[r²SCAN] Cu4FeS4 [I-42m, No. 121]: DOS within ~0.2 eV of EF = 0.322 states/eV per atom, spin polarisation of the electronic states near the Fermi level = 91.21 %, maximum site-projected spin moment = 3.272 μ_B
[r²SCAN] PtW4 [R-3m, No. 166], at the lattice parameters of V4Pt: room-temperature resistivity = 21 micro-ohm cm
[LDA (VWN)] PtTe4Ti [P-3m1, No. 164]: DOS within ~0.2 eV of EF = 0.465 states/eV per atom
[rVV10] Nb2PtS4Se2 [P3m1, No. 156]: bulk modulus = 45 GPa